Simulation summary

monoclinic HfMo2O8 (C2/c) | HSE06 hybrid DFT | computed minimum direct band gap: 4.45 eV